Crystal	Symmetry	System	measured	Theory	Remark	Formation energy [eV]
tetragonal K₅Te₃	I4/m, no. 87	neutral lithium at an interstitial site, supercell size: 32 atoms, chemical potential limit: K-rich	-	SevenNet-l3i5 (machine-learned potential)	-	-0.45
trigonal Ga₄S₂SeTe	P3m1, no. 156	neutral antisite tellurium on the gallium sublattice (site 4 of 4), 32-atom supercell, elemental reference states	-	DFT-LDA	doubtful: it includes the strain energy of another functional's geometry	2.90
trigonal ordered Ga₀.₅Al₀.₅N	P3m1, no. 156	neutral antisite gallium on the aluminum sublattice (site 2 of 3), 48-atom supercell, elemental reference states	-	DFT-LDA	doubtful: it includes the strain energy of another functional's geometry	1.81
GaN	-	neutral native gallium interstitial, +0.75% biaxial (0001) strain, 36-atom supercell, N-rich conditions	-	r2SCAN meta-GGA	-	10.36
Cd3SeTe2	C2	neutral Se vacancy, 24-atom cell, from the pure elements	-	DFT (PBEsol)	-	2.08
rhombohedral Cd₄SSeTe₂	R3m, no. 160	neutral antisite tellurium on the sulfur sublattice, 32-atom supercell, elemental reference states	-	DFT (PBEsol)	-	0.38
hexagonal close-packed Pd	-	neutral palladium vacancy, 36-atom supercell, elemental reference states	Pd (fcc, Fm-3m): vacancy formation energy 1.85 eV	DFT (PBEsol)	-	1.35
trigonal GeSi₃Sn₂	P3m1, no. 156	neutral silicon vacancy (next to 3 Ge and 1 Si), 24-atom supercell, elemental reference states	-	PBE+D3	doubtful: it includes the strain energy of another functional's geometry	1.29
tetragonal WSi2	I4/mmm	neutral Si-on-W antisite, under -3.6% of biaxial strain in the (001) plane, 27-atom cell, W-rich	-	DFT (PBEsol)	-	5.17
BaSr2O3	P-3m1	neutral Sr vacancy, 24-atom cell, from the pure elements	-	r2SCAN meta-GGA	doubtful: it includes the strain energy of another functional's geometry	8.03
CuS2	Pa-3	neutral O interstitial, 24-atom cell, S-rich	-	DFT (PBE)	-	-0.10
Pb3ZrTi2O9	Pm	neutral Pb vacancy (6-fold site), 30-atom cell, from the pure elements	-	DFT (PBEsol)	-	3.76
cubic K₂MoO₄	Fd-3m, no. 227	neutral oxygen vacancy, 28-atom supercell, elemental reference states	-	DFT (PBEsol)	-	5.19
vacancy-ordered double perovskite Cl₆Rb₂Sn	Fm-3m, no. 225	neutral antisite chlorine on the tin sublattice, 36-atom supercell, elemental reference states	-	revPBE	doubtful: it includes the strain energy of another functional's geometry	7.52
4H-CSi	-	neutral carbon vacancy (site 1 of 2), supercell size: 32 atoms, chemical potential limit: C-rich	-	PET-MAD-S 1.6 (machine-learned potential)	-	4.52
cubic Ir₇Sc₄Si₆	Im-3m, no. 229	neutral iridium vacancy (6-fold site), 34-atom supercell, elemental reference states	-	DFT (PBE)	-	5.33
GeSi5N8	I-4	neutral H interstitial, 28-atom cell, from the pure elements	-	PBEsol+D3(BJ)	doubtful: it includes the strain energy of another functional's geometry	2.33
CaPtO3	Cmcm	neutral O vacancy (4-fold site), 30-atom cell, from the pure elements	-	MACE-MPA-0 (machine-learned potential)	-	2.96
cubic ordered KI₀.₇₅Cl₀.₂₅	Pm-3m, no. 221	neutral native potassium interstitial, 32-atom supercell, elemental reference states	-	optB86b-vdW	doubtful: it includes the strain energy of another functional's geometry	0.97
Ga5AlP3As3	P1	neutral Al-on-P antisite (site 3 of 3), 36-atom cell, from the pure elements	-	DFT (PBE)	doubtful: it includes the strain energy of another functional's geometry	2.98
monoclinic Cd₂MgS₃TeZn	Pm, no. 6	neutral antisite cadmium on the zinc sublattice, 32-atom supercell, elemental reference states	-	DFT (PBEsol)	-	0.38
TiO2-II	Pbcn	neutral Ti vacancy, 24-atom cell, O-rich	-	DFT (PBE)	doubtful: it includes the strain energy of another functional's geometry	5.89
orthorhombic O₂Zr	Pca2₁, no. 29	neutral oxygen vacancy (4-fold site), supercell size: 24 atoms, chemical potential limit: Zr-rich	-	DFT (PBEsol)	-	0.70
hexagonal MoN	P6₃/mmc, no. 194	neutral carbon at an interstitial site, supercell size: 32 atoms, chemical potential limit: Mo-rich	-	DFT (PBEsol)	-	3.66